Crystal, Case, Functional, Remark, Result
Cl adatom on clean Ni(100), adsorbate surface density 1.04 × 10¹⁸ m⁻², vdW-DF2, -, minimum Cl-Ni distance between adsorbate Cl and surface Ni 2.50 Å
"AlMeCl2 adsorbed on bare NiSi(010), in the setting Pnma, whose b is the shortest axis", "non-dissociative adsorption, θ = 0.89 nm⁻²", rev-vdW-DF2, "may include a relaxation of the slab itself; the thin slab distorts; the surface is metastable, as it has a lower form; at best metastable, as a reacted form is lower in r2SCAN+rVV10", minimum Cl-Ni distance between adsorbate Cl and surface Ni 2.40 Å
SiCl3I adsorbed on Ni-terminated δ-Ni2Si(100) (axes b < a < c), -, rev-vdW-DF2, -, "nearest surface Ni distance from adsorbate Cl 2.31 Å; nearest surface Ni distance from adsorbate I 2.52 Å; r_max(Cl–Si), adsorbate-internal bonds 2.09 Å; silicon–iodine bond length in the adsorbate 2.48 Å"